[LDA+U] bismuth cobalt aluminum oxide Bi2CoAlO6 [#25], -2.4% equibiaxial strain in (001) (remark: not the ground state): largest atomic spin magnetic moment = 2.973 Bohr magnetons
[SCAN] MoVS2Se2 [P-6m2]: largest atomic spin magnetic moment = 1.088 Bohr magnetons